{"compound": "(-111)-oriented monoclinic HfO2 after surface hydroxylation (2.3 × 10¹⁴ terminal and 2.3 × 10¹⁴ bridging OH groups/cm²)", "system": "surface Hf atom (bonded to 6 O, and to O of the adsorbate; 1.8 Å below the adsorbate-free surface's top heavy atom) beside the adsorbed product of the step (O)2Hf(C5H5)(NMe2)* + H2O → (O)2Hf(C5H5)(OH)* + HNMe2 (earlier: HfCp(NMe2)3 binds at O-H and loses NMe2 as HNMe2, then the grafted group loses NMe2 as HNMe2 to another O-H), surface concentration Γ = 0.76 nm⁻²", "method": "PBEsol ΔSCF on r2SCAN+rVV10 geometries", "remark": "its lab check passed, but had no case like this; the product may have lower forms; less sure for a transition metal in a compound", "Hf 4f7/2 relative binding energy (substrate line set to zero) [eV]": 0.08}